When the Cu₄Y (001) surface (I4/mmm) (6.7 Å film) is calculated with r2SCAN meta-GGA, the mean NN distance is 2.442 angstrom, the vertical distance between the film's topmost and bottommost nuclei is 4.534 angstrom and the closest atom–atom distance is 2.347 angstrom.
We ran r2SCAN meta-GGA on the Ti₂Te (100) surface (I4/mmm) (8.7 Å film) and found that its mean NN distance is 2.826 angstrom, its vertical distance between the film's topmost and bottommost nuclei is 7.079 angstrom and its closest atom–atom distance is 2.791 angstrom.
We ran r2SCAN meta-GGA on the Ti₆C₅O (010) surface (C2/m) (13.6 Å film) and found that its mean NN distance is 2.082 angstrom, its vertical distance between the film's topmost and bottommost nuclei is 12.18 angstrom and its closest atom–atom distance is 2.004 angstrom.
We ran r2SCAN meta-GGA on the BiSc₂SbO₈ (100) surface (Cmmm) (10.0 Å film) and found that its mean NN distance is 1.982 angstrom, its vertical distance between the film's topmost and bottommost nuclei is 9.312 angstrom and its closest atom–atom distance is 1.885 angstrom.
When the (101) surface of HfVAu4 (P4/mmm) (9.6 Å film) is calculated with r2SCAN meta-GGA, the mean NN distance is 2.772 angstrom, the vertical distance between the film's topmost and bottommost nuclei is 8.642 angstrom and the closest atom–atom distance is 2.695 angstrom.
When the (010) surface of Hf4CN (Cmmm) (15.1 Å film) is calculated with r2SCAN meta-GGA, the mean NN distance is 2.225 angstrom, the vertical distance between the film's topmost and bottommost nuclei is 14.18 angstrom and the closest atom–atom distance is 2.178 angstrom.
We ran r2SCAN meta-GGA on the Tl₂S₂Te (110) surface (Cmc2₁) (11.9 Å film) and found that its mean NN distance is 2.667 angstrom, its vertical distance between the film's topmost and bottommost nuclei is 12.19 angstrom and its closest atom–atom distance is 2.391 angstrom.
When a (110)-oriented film of Yb₂Si₂O₇ (about 11 Å thick, with S for the outermost O) is calculated with DFT (PBEsol), the mean NN distance is 1.762 angstrom, the separation of the outermost nuclei along the surface normal is 10.67 angstrom and the separation between a replacement atom and the closest atom in the rest of the thin film is 2.141 angstrom.
We ran r2SCAN meta-GGA on the Zn₃TiSc₂ (110) surface (P4/mmm) (9.1 Å film) and found that its mean NN distance is 2.742 angstrom, its vertical distance between the film's topmost and bottommost nuclei is 7.252 angstrom and its closest atom–atom distance is 2.616 angstrom.
When the La₃Sb₂S (10-10) surface (P-3m1) (3.8 Å film) is calculated with r2SCAN meta-GGA, the mean NN distance is 2.923 angstrom, the vertical distance between the film's topmost and bottommost nuclei is 2.880 angstrom and the closest atom–atom distance is 2.788 angstrom.
We ran r2SCAN meta-GGA on the Au₂Ba₈P (100) surface (C2/m) (13.2 Å film) and found that its mean NN distance is 3.186 angstrom, its vertical distance between the film's topmost and bottommost nuclei is 10.95 angstrom and its closest atom–atom distance is 3.026 angstrom.
When the TlCs₂Cl₅ (100) surface (I4mm) (7.7 Å film) is calculated with HSE06 hybrid DFT, the mean NN distance is 2.795 angstrom, the vertical distance between the film's topmost and bottommost nuclei is 7.110 angstrom and the closest atom–atom distance is 2.475 angstrom.
We ran r²SCAN+D3(BJ) on a sheet of SnHgSe2 (R3m) (1 layer) and found that its mean NN distance is 2.674 angstrom, its separation of the outermost nuclei along the surface normal is 5.066 angstrom and its a-axis lattice constant is 4.213 angstrom.
We ran r2SCAN meta-GGA on the SnAu (100) surface (Pnma) (4.3 Å film) and found that its mean NN distance is 2.735 angstrom, its vertical distance between the film's topmost and bottommost nuclei is 2.571 angstrom and its closest atom–atom distance is 2.735 angstrom.
When the (11-20) surface of V4InGaC2 (P-6m2) (7.4 Å film) is calculated with r2SCAN meta-GGA, the mean NN distance is 2.155 angstrom, the vertical distance between the film's topmost and bottommost nuclei is 6.388 angstrom and the closest atom–atom distance is 1.882 angstrom.
We ran r2SCAN meta-GGA on the Al₂InTi₃ (101) surface (P4/mmm) (8.4 Å film) and found that its mean NN distance is 2.728 angstrom, its vertical distance between the film's topmost and bottommost nuclei is 7.133 angstrom and its closest atom–atom distance is 2.640 angstrom.